NiFe₃ (#166), (0001) face, 4.0 Å thick layer
functional: LDA
remark: doubtful: it includes the strain energy of another functional's geometry
surface energy: 3.4 J/m2

SnCu₃ (#194), (112̄0) face, 13.7 Å thick layer
functional: BEEF-vdW
remark: doubtful: it includes the strain energy of another functional's geometry
surface energy: 0.9 J/m2

NaCl-type thorium monocarbide, (0 0 1) face, 7.9 Å thick layer
functional: GGA-PBEsol
surface energy: 1.0 J/m2

Pd₇Rh₂ (#162), (101̄0) face, 8.2 Å thick layer
functional: r²SCAN
surface energy: 2.0 J/m2

TiZrHf₂N₄ (#12), (0 1 0) face, 7.9 Å thick layer
functional: r²SCAN
surface energy: 2.9 J/m2

GaCuPdLa (#160), (112̄0) face, 4.3 Å thick layer
functional: AM05
remark: doubtful: it includes the strain energy of another functional's geometry
surface energy: 1.3 J/m2

BiCuCa (#216), (1 1 0) face, 11.6 Å thick layer
functional: r²SCAN
remark: doubtful: it includes the strain energy of another functional's geometry
surface energy: 0.8 J/m2

VWZr₂C₄ (#160), (112̄0) face, 6.3 Å thick layer
functional: HSE06
remark: doubtful: it includes the strain energy of another functional's geometry
surface energy: 2.9 J/m2

Ag₂PtY (#139), (1 0 0) face, 4.0 Å thick layer
functional: PET-OMAD-S (machine-learned potential)
surface energy: 1.4 J/m2

Al₄CoIr₅ (#123), (1 1 0) face, 6.3 Å thick layer
functional: HISS
remark: doubtful: it includes the strain energy of another functional's geometry
surface energy: 2.7 J/m2

AgInS2 (Pna21), (100) surface, 14.0 Å film
functional: HSE06
surface energy: 0.4 J/m2

La5As4Bi (I4/mmm), (110) surface, 12.4 Å film
functional: HSE06
remark: doubtful: it includes the strain energy of another functional's geometry
surface energy: 0.5 J/m2